Mn2CaGeN4 [Pm]; r²SCAN; density 5.15 g cm⁻³; energy relative to competing phases 123 meV/atom; atomization energy per atom 4.52 eV/atom
Fe2AgLiTe4 [I-4]; r2SCAN+rVV10; density 5.32 g cm⁻³; energy relative to competing phases 77 meV/atom; atomization energy per atom 3.31 eV/atom
Mo3GaC2 [P63/mmc], no spin; r²SCAN; density 8.73 g cm⁻³; atomization energy per atom 5.92 eV/atom; N(EF) 0.405 per eV per atom
Mn2NbHf [I4/mmm]; r²SCAN; density 9.30 g cm⁻³; energy relative to competing phases 125 meV/atom; atomization energy per atom 4.83 eV/atom; N(EF) 0.50 per eV per atom
Ni2Y2O5 [P-1]; r2SCAN+U; density 5.56 g cm⁻³; energy relative to competing phases 110 meV/atom
Cd2BeTe3 [P61]; r2SCAN+rVV10; density 5.71 g cm⁻³; energy relative to competing phases 29 meV/atom; atomization energy per atom 2.81 eV/atom
ScAuO [P-1]; r²SCAN; density 9.65 g cm⁻³; energy relative to competing phases 108 meV/atom; atomization energy per atom 5.77 eV/atom; N(EF) 0.20 per eV per atom
Cd4Hg2Tl2Te7 [Cm]; r2SCAN+rVV10; density 6.96 g cm⁻³; energy relative to competing phases 27 meV/atom; atomization energy per atom 2.30 eV/atom
CoPd2Sb [Fm-3m]; PBEsol; density 10.80 g cm⁻³; energy relative to competing phases 280 meV/atom; N(EF) 1.20 per eV per atom
NbZrTe5 [Cmcm], no spin; r2SCAN+rVV10; density 6.41 g cm⁻³; atomization energy per atom 4.28 eV/atom; N(EF) 0.258 per eV per atom
VBSeS3 [P-1]; r2SCAN+rVV10; density 3.56 g cm⁻³; energy relative to competing phases 20 meV/atom; atomization energy per atom 4.56 eV/atom; N(EF) 0.27 per eV per atom
CuSiO3 [Amm2]; r2SCAN+U+rVV10; density 3.65 g cm⁻³; energy relative to competing phases 71 meV/atom
Ti2MnNiN4 [P4/mmm]; r²SCAN; density 5.94 g cm⁻³; energy relative to competing phases 83 meV/atom; atomization energy per atom 5.61 eV/atom; N(EF) 0.30 per eV per atom
SrRbSi2NH6F22 [P1]; r²SCAN; density 2.60 g cm⁻³; energy relative to competing phases 12 meV/atom; atomization energy per atom 3.84 eV/atom
Ba3Bi4 [C2/m], no spin; r²SCAN; density 7.37 g cm⁻³; atomization energy per atom 3.14 eV/atom; N(EF) 0.531 per eV per atom
MoCdTe2 [R-3c]; r2SCAN+rVV10; density 6.76 g cm⁻³; energy relative to competing phases 195 meV/atom; atomization energy per atom 3.28 eV/atom; N(EF) 0.29 per eV per atom